Calculated properties

crystal; symmetry; system; theory; remark; result; observed
a-InGaZnO (In:Ga:Zn = 2:1:1); -; "In atom (bonded to 6 O; to 5 O without the defect; 3.64 Å from the defect) at interstitial H (charge -1; as H on metal; nearest metals Ga at 1.6 Å, Zn at 2.4 Å, In at 2.7 Å, In at 3.3 Å and In at 3.3 Å)"; r2SCAN meta-GGA; "such values missed their lab check, which had only other elements; a learned potential made the glass; usually not the lowest form at this charge; the sign means little, as η is near 1"; "C_Q (e²qQ/h) of ¹¹⁵In 204 MHz; electric field gradient asymmetry parameter 0.91"; -
diamond cubic Si; Fd-3m; Tl on Si's site, net spin 1 μB at charge 0 and 0 μB at charge -1; HSE06 hybrid DFT; -; "(0/-) thermodynamic transition level above the valence band edge 0.19 eV; (0/-) thermodynamic transition level below the conduction band edge 0.95 eV"; Si (Fd-3m): defect level above the valence band = 0.26 eV (for Tl, 300 K, acceptor), defect level above the valence band = 0.26 eV (for Tl, acceptor, thermal activation energy)
clean (0001) surface of ruthenium; -; "reaction [C2H3O2]* + HfCp(OMe)3 → OMe* + [C2H3O2]Hf(C5H5)(OMe)2* (HfCp(OMe)3 = (cyclopentadienyl)trimethoxohafnium) at a full inhibitor layer of acetic acid (bound by AcOH → C2H3O2* + ½ H2; 7.6 per nm²), less one molecule per cell,, 1.57 nm² cell"; rev-vdW-DF2//r²SCAN+rVV10; "not checked against measurements; from a constrained structure, not a true saddle"; "transition-state energy relative to the separated reactants 0.47 eV; activation energy from the adsorbed state 1.12 eV"; -
single Ag atom on unsupported 1H-phase MoSe₂ monolayer with a pore left by removing one Mo and its full shell of six Se; -; where it lands, in a periodic sheet of 74 atoms; r²SCAN+rVV10; -; "HOMO energy relative to the vacuum level on the atom's side -5.42 eV; bottom empty electronic level, measured from the vacuum level on the side where the atom sits -5.13 eV"; -
polar orthorhombic (Pca21) HfO₂ with Gd on 6.25% of the cation sites and F on 3.12% of the anion sites; -; stress-free, one quasi-random Hf30Gd2O62F2 cell; r²SCAN+rVV10; -; "tr(ε^S)/3 (static, relative) 20.8; static dielectric constant for E ∥ a (long axis), clamped cell 18.4; static relative permittivity εr along the b axis at constant strain 22.3; κ along the polar axis c (static, fixed strain) 21.7"; -
a-In-Zn-O (cation ratio In:Zn = 2:1); -; "O atom (neighbours Zn at 2.05 Å (which has 4 O), In at 2.05 Å (5 O), Zn at 2.07 Å (4 O), In at 2.28 Å (5 O); 2.5 Å from the defect) at an O vacancy (charge +2; the missing O was bonded to 1 In and 3 Zn; nearest metals Zn at 2.0 Å, Zn at 2.0 Å, Zn at 2.3 Å, In at 2.7 Å and In at 3.3 Å)"; r2SCAN meta-GGA; "not checked against measurements; a learned potential made the glass; without the cell's charged background, about 0.2 eV higher per unit of positive charge; with the core hole its sign may differ"; "ΔEB(O 1s, initial state) with respect to the pristine-film O average 0.33 eV; defect-induced initial-state shift in the O 1s binding energy of the same atom 0.70 eV"; -
Zr on Ta's site in amorphous Ta2N; -; mean over sites; PBEsol on r²SCAN geometries; "not checked against measurements; a learned potential made the glass; sites were chosen for an easy hop of the host's atom"; "binding energy with an adjacent tantalum vacancy, positive when binding is favorable 0.63 eV; migration barrier into a neighboring Ta vacancy 0.68 eV; excess activation energy of vacancy-mediated hopping over Ta's own (hop barrier difference less vacancy binding) -0.71 eV"; -
Al₃O₃N glass; -; one Ar atom, at one cell's lowest site, centred 1.54 Å from the nearest atom of the undisturbed glass, closest contact Ar to O 2.74 Å; PBE0-D3(BJ) on r²SCAN+rVV10 geometries; "not checked against measurements; a learned potential made the glass; bonds of the glass change"; energy of solution from the gas phase (negative if energetically favourable) 1.48 eV; -
loss of one H atom from adsorbed HCN to the surface, forming CN* and H*, on Si-terminated Mo₃Si(110); -; -; r²SCAN+rVV10//rev-vdW-DF2; the same calculation in rev-vdW-DF2 missed its lab check; "transition-state energy relative to the adsorbed reactant 1.07 eV; ETS − E(gas-phase reactant) -0.52 eV"; -
Si₅₂N₅₆H₁₆ model of Si-rich a-SiN:H with 13% hydrogen content; -; reaction Si-H + H2O → Si-OH + H2 of one molecule with one Si-H bond, lowest found in a search over such bonds; rev-vdW-DF2 on r²SCAN+rVV10 geometries; "barely checked against measurements; the glass is a bond-switching model; probably about 0.2 eV too low, to judge by coupled cluster on molecules"; relative TS energy ΔETS (w.r.t. the gas-phase reactant and guest-free glass) 0.70 eV; -
GaAs:Te (F-43m, N_Te = 6.9×10²⁰ cm⁻³, 3.12% of As sites); -; periodic array of neutral dopants, at the undoped r2SCAN lattice, no spin-orbit coupling; TASK on r²SCAN geometries; not checked against measurements; number of conduction-band electrons per donor 1; -
a-InGaZnO (In:Ga:Zn = 2:1:2); -; O atom (bonded to 3 In and 1 Zn at 1.97 to 2.35 Å), defect-free, quenched sample 3; HSE06 on r²SCAN geometries; "such values missed their lab check; a learned potential made the glass"; oxygen-17 quadrupolar coupling C_Q 3.11 MHz; -
the gas-phase ion-pair formation e⁻ + InCl2(OH) → InCl2⁺ + OH⁻ + e⁻; -; -; CCSD(T)//ωB97X-D3(BJ); not checked against measurements; minimum energy thermochemically required for the reaction at 0 K 9.90 eV; -
a-In-Zn-O (cation ratio In:Zn = 1:3); -; "Zn atom (bonded to 4 O; 2.22 Å from the defect) at interstitial H (charge -1; as a hydroxyl; nearest metals Zn at 2.2 Å, In at 2.4 Å, Zn at 2.5 Å, In at 2.6 Å and Zn at 2.6 Å)"; r2SCAN meta-GGA; "such values missed their lab check; a learned potential made the glass; it may ionize in a larger cell; metals trap two of the electrons, and in HSE06 such forms are almost never as stable as charge +1; includes a lasting rearrangement of the glass"; "⁶⁷Zn quadrupolar coupling constant C_Q -14.3 MHz; electric field gradient asymmetry parameter 0.50"; -
Zr₂Ni₂Sn; P4/mbm, tetragonal; -; r²SCAN+SOC; "not checked against measurements; the lattice has imaginary phonons at 295 K in one or more functionals"; "Sharvin conductance per unit area through the (001) plane 0.717 ×10¹⁵ S/m²; Sharvin conductance per unit area through the (100) plane 0.277 ×10¹⁵ S/m²; Sharvin conductance per unit area through the (110) plane 0.266 ×10¹⁵ S/m²; Sharvin conductance per unit area through the (101) plane 0.656 ×10¹⁵ S/m²; Sharvin conductance per unit area through the (111) plane 0.610 ×10¹⁵ S/m²; ⟨G/A⟩ in the ballistic limit, averaged over all plane normals 0.448 ×10¹⁵ S/m²"; -
(0001) surface of β-Si₃N₄ with NH₂ and NH coverages of 6.0 and 6.0 nm⁻²; -; Nb atom (bonded to 5 Cl, and to N of the surface) of intact adsorbed NbCl5, coverage 0.67 per nm²; r²SCAN+rVV10; -; "minimum Nb–Cl bond length 2.29 Å; max. Nb-Cl bond distance 2.35 Å; interatomic distance of the Nb-N bond (adsorbate to substrate) 2.34 Å; height z (z = 0 at the top heavy atom of the adsorbate-free surface) 2.4 Å"; -